Formula  Symmetry  System  Method  Remark  Result
[Co(OH)(H$_{2}$O)$_{5}$]⁺(aq)  -  quartet state, octahedral geometry  B3LYP-D4/C-PCM with 12 explicit outer waters  -  mean bond length from Co to hydroxide 2.023 Å; mean bond length from Co to water 2.177 Å; mean number of hydrogen bonds donated to the outer waters 10; mean number of hydrogen bonds accepted from the outer waters 5.7
RuTi  #221  vacancy-assisted Mo migration, replacing ruthenium, with a ruthenium-site vacancy as its partner  r²SCAN  not checked against measurements  solute-vacancy binding energy (positive if they attract) -0.08 eV
TiO$_{2}$ anatase  -  (100) thin film, -0.5% in-plane biaxial strain, Imma symmetry  DFT-LDA  not checked against measurements  strain energy relative to the stress-free cell 1.6 meV per formula unit; mean in-plane stress (positive if tensile) -1.7 GPa
hydroxylated monoclinic ZrO2(-111), with 4.5 bridging OH per nm²  -  tetrakis(dimethylamido)hafnium adsorbed on a full inhibitor layer of bis(dimethylamino)dimethylsilane (bound by SiMe2(NMe2)2 + H* → SiC4H12N* + C2H7N; 2.3 per nm²), 1.33 nm² cell, gas at 10 Pa  transition-state theory on ωB97M-V//r²SCAN+rVV10  not checked against measurements; the reference layer relaxed to a lower form; with estimated vibrations  log10 of the equilibrium fractional coverage by the intact molecule, ignoring reactions (250 °C) -9.7
hydrogenated amorphous silicon nitride (a-SiN:H, 20 at.% H, Si$_{44}$N$_{62}$H$_{26}$ supercell)  -  one Xe atom  rev-vdW-DF2 on r²SCAN+rVV10 geometries  not checked against measurements; the glass is a bond-switching model  barrier to permeation (highest point of the easiest path through the glass, relative to the free gas, median over 5 cells) 5.63 eV
rock-salt AlN co-doped with 12.5 at.% Ca and 12.5 at.% Zr (cation basis)  -  zero stress, one Al$_{36}$Ca$_{6}$Zr$_{6}$N$_{48}$ special quasirandom structure (SQS)  r²SCAN+rVV10  -  effective coordination number of Al 5.5; mean bond length of Al 2.055 Å; effective coordination number of Zr 5.8; mean bond length of Zr 2.178 Å; effective coordination number of Ca 5.8; mean bond length of Ca 2.276 Å
3C-SiC  F-43m  interstitial Co  HSE  a lower state may be missing; this method missed its lab check on levels  emission width at 300 K (hole capture at charge 0) 0.46 eV
reaction C$_{2}$H$_{5}$(g) + e⁻ → CH$_{3}$(g) + CH$_{2}$⁺(g) + 2e⁻  -  parent molecule: ethyl radical  B2GP-PLYP-D3(BJ)//ωB97X-D3(BJ)  not checked against measurements  thermochemical threshold energy at 0 K 14.44 eV
gaseous Ti(C7H7)(C5H4Me) (C7H7 has SMILES C1=CC=C[CH-]C=C1)  -  from the crystal with space group P21/c, 4 formula units per primitive cell, hypothetical packing copied from the Zr analogue  r²SCAN on geometries relaxed in each spin  -  energy of the S = 1 state relative to the S = 0 state 103 kJ/mol
TiSi2  Fddd  C54 structure, axes b < a < c, in uniaxial strain normal to (001), lateral lattice held  r²SCAN  past the first instability in r2SCAN  lowest phonon frequency (over a small supercell's wavevectors without the translations, negative if imaginary, at 12% tensile strain) -1.36 THz; lowest phonon frequency (over a small supercell's wavevectors without the translations, negative if imaginary, at 18% tensile strain) -4.50 THz
missing Si atom near the interface of SiO$_{2}$ with Si(001) (model 3)  -  interface 2, 4.8 Å deep in Si, site with Si coordination number 4, μ$_{e}$ at the VBM of Si, Si as the atomic reservoir  r²SCAN  one site in one model; a nearby site is lower; a lower state of another sort isn't counted; not converged with the cell's size; not checked against measurements  formation energy (charge +1) 3.32 eV
gaseous PCl2I  -  -  PBE0-D3(BJ)  -  P-Cl distance (centre to ligand) 2.049 Å; P-I distance (centre to ligand) 2.451 Å; intrinsic atomic orbital charge on the central P 0.55 e; Bader charge on the central P 1.24 e
gas-phase dissociation In(C5Me5)Me2⁺ → In(C5Me5)Me + CH3⁺  -  -  ωB97M-V//ωB97X-D3(BJ)  not checked against measurements  dissociation energy at 0 K 5.72 eV
densified non-crystalline SiO$_{2}$  -  one H2O molecule, transition state with closest guest–host pair H···O at 1.48 Å, in one cell's bottleneck, bounded by a ring of 10 Si plus 10 O and centred 1.53 Å from the nearest atom of the glass without the guest  r²SCAN+rVV10  the glass is a bond-switching model; a lower path may be missing  Bader charge of the molecule -0.03 e; longest bond length in the molecule 1.005 Å; largest displacement of an atom of the glass 0.77 Å; strain energy of the glass 2.12 eV
a-InZnO (In:Zn = 5:1)  -  O atom (bonded to 4 In; 2.84 Å from the defect) at interstitial H (charge +1; as a hydroxyl; nearest metals Zn at 2.6 Å, In at 2.7 Å, Zn at 2.8 Å, In at 2.9 Å and In at 3.2 Å)  LAK on r²SCAN geometries  such values missed their lab check; a learned potential made the glass  quadrupole coupling C_Q of ¹⁷O -1.98 MHz
the gas-phase dissociative ionization e⁻ + SnF2Br2 → SnF2Br + Br⁺ + 2 e⁻  -  -  r²SCAN-D4//ωB97X-D3(BJ)  not checked against measurements  thermochemical threshold energy at 0 K 14.79 eV
cyclo[CH2CH2CH2CH2CH2] adsorbed on Mo(110)  -  -  r²SCAN+rVV10//rev-vdW-DF2  the same calculation in rev-vdW-DF2 missed its lab check  adsorption energy (negative if bound) -0.66 eV; formation energy (against CH4(g) and H2(g)) 3.26 eV
the gas-phase reaction Pt(MeCp)Me3 + NH3 → PtMe3(NH2) + MeCpH  -  -  r²SCAN-D4//PBE0-D3(BJ)  not checked against measurements  reaction enthalpy at 298 K 150.9 kJ/mol
copper–hafnium neutral-atom pair in isolation  -  lowest-lying state found, central collision (b = 0), energy in the centre-of-mass frame  scalar-relativistic PBE0  not checked against measurements  distance of closest approach (at 300 eV) 0.854 Å; distance of closest approach (at 1000 eV) 0.646 Å; distance of closest approach (at 3000 eV) 0.4715 Å
gamma-InSe  R3m  interstitial Mo  r²SCAN+rVV10 with HSE06 band edges  a lower state may be missing; less sure for a partly filled d or f shell  transition level above valence band (+2/+1) 0.68 eV; transition level below conduction band (+2/+1) 0.47 eV
non-polar orthorhombic (Pbcn) HfO2 with Ti on 6.25% of the cation sites  -  clamped to the polar phase's (111) plane at +2% biaxial strain, in its own lowest orientation, one quasi-random Hf30Ti2O64 cell  r²SCAN  not checked against measurements  energy relative to the polar Pca21 film 2.5 meV per formula unit
melt-quenched amorphous InGaZnO$_{4}$ (quench rate 3 K/ps)  -  O atom (neighbours Zn at 1.99 Å (which has 4 O), Zn at 2.04 Å (4 O), Zn at 2.08 Å (5 O), In at 2.20 Å (6 O); 2.51 Å from the defect) at interstitial H (charge -1; as H on metal; nearest metals Zn at 1.6 Å, Zn at 1.9 Å, In at 2.5 Å, Zn at 2.7 Å and In at 2.8 Å)  HSE06 ΔSCF on r²SCAN geometries  not checked against measurements; a learned potential made the glass; usually not the lowest form at this charge; includes a lasting rearrangement of the glass; without the cell's charged background, about 0.2 eV higher per unit of positive charge  core-level O 1s binding-energy shift (relative to its element's mean in the defect-free film) -0.61 eV
surface reaction SiH$_{2}$CH$_{3}$_ads → CH$_{3}$_ads + SiH$_{2}$_ads on NbSi$_{2}$(10$\bar{1}$2), Si termination  -  -  rev-vdW-DF2  this method missed its lab check  activation barrier from the adsorbed reactant 1.13 eV
reaction Ta((CH3)3CN)(N(CH3)2)* → Ta(N(CH3)2)* + (CH3)3CN* on N-terminated ε-TaN(10-11)  -  -  harmonic transition-state theory on rev-vdW-DF2  this method missed its lab check on barriers; the saddle has no imaginary mode on a rigid slab  log10 of the forward rate constant in s⁻¹ (200 °C) 3.2; log10 of the forward rate constant in s⁻¹ (300 °C) 4.9; log10 of the forward rate constant in s⁻¹ (400 °C) 6.2; log10 of the backward rate constant in s⁻¹ (300 °C, per site at unit coverages) 5.5